{"formula": "orthorhombic CdHg₂S₂Se", "sg": "No. 36", "xc": "PET-MAD-S 1.6 (machine-learned potential)", "lowest q = 0 optical phonon frequency ν_opt (minus sign if imaginary) [cm^-1]": 23.30}
{"formula": "ScBiTe3", "case": "neutral Sc vacancy in a sheet, 35-atom cell", "xc": "PBEsol", "remark": "doubtful", "electron work function [eV]": 5.80}
{"formula": "MoWMnAl", "sg": "F-43m", "xc": "PBEsol", "net magnetization [μB/atom]": 0.47}
{"formula": "trigonal Zr₄Sn₂CN(112̄0) slab", "sg": "No. 164", "case": "8.3 Å thick layer", "xc": "LDA", "electron work function [eV]": 3.74}
{"formula": "tetragonal IrCo₂Al₃", "sg": "No. 123", "case": "manganese-on-iridium substitution (Mn_Ir), 1 out of 4", "xc": "PBEsol", "lattice parameter along the a axis [Å]": 2.874, "unit-cell edge length c [Å]": 8.652, "avg. dopant–NN distance (14 neighbors) [Å]": 2.690, "change in average atomic volume [%]": -0.765}
{"formula": "tetragonal Na₅HCl₄(100) slab", "sg": "No. 139", "case": "3.9 Å thick layer", "xc": "PBEsol", "electron affinity [eV]": 1.78}
{"formula": "triclinic Sc₄VFe₃O₁₂", "sg": "No. 2", "xc": "r2SCAN", "density ρ [g cm⁻³]": 4.777, "avg. NN distance r_NN [Å]": 1.983, "lattice parameter along the a axis [Å]": 5.053, "lattice constant b [Å]": 5.382, "unit-cell edge length c [Å]": 7.547, "average distance from V to its 6 nearest neighbors [Å]": 1.945}
{"formula": "Ti2TaSn", "sg": "P4/mmm", "case": "(110) surface, 9.6 Å film", "xc": "mBEEF", "electron work function [eV]": 4.55}
{"formula": "orthorhombic Co₂Ru₄Ge₂Si", "sg": "No. 38", "xc": "PET-OMat-S (machine-learned potential)", "remark": "doubtful: the cell and its end members may not have kept one structure", "enthalpy of mixing ΔH_mix from the P6̄2m end members Ru₆Ge₂Si and Co₆Ge₂Si [meV/atom]": 16.92}
{"formula": "La7YHf6", "sg": "Amm2", "xc": "PET-OMAD-S (machine-learned potential)", "volume [Å3/atom]": 27.5}
{"formula": "monoclinic PtNiZn₃", "sg": "No. 15", "xc": "vdW-DF-cx", "remark": "doubtful: it includes the strain energy of another functional's geometry", "heat of formation [eV/atom]": -0.39}
{"formula": "tetragonal WAs", "sg": "No. 109", "xc": "PBEsol", "volume [Å3/atom]": 16.0}
{"formula": "monoclinic Mn₄Co₈Al₂SnSi", "sg": "No. 12", "xc": "r2SCAN", "DOS within ~0.4 eV of E_F [states/eV per atom]": 0.495, "spin polarization near the Fermi level [%]": 40.38, "maximum spin magnetic moment on a single atom [μB]": 3.186}
{"formula": "Ti8ZnSb2", "sg": "P-1", "case": "neutral Ti vacancy (site 3 of 4), 33-atom cell", "xc": "HSE06", "remark": "doubtful: the average over energy may be far from the value at the Fermi level itself, and can even change the other way", "DOS within ~0.4 eV of E_F [states/eV per atom]": 0.737}
{"formula": "tetragonal RuPtNi₂(110) slab", "sg": "No. 123", "case": "7.4 Å thick layer", "xc": "HSE06", "theoretical bandgap [eV]": 0.00}
{"formula": "BaSrSi", "sg": "F-43m", "case": "(110) surface, 10.9 Å film", "xc": "r2SCAN", "avg. NN distance r_NN [Å]": 3.242, "height difference between the highest and lowest nuclei in the film [Å]": 8.599, "closest atom–atom distance [Å]": 3.126}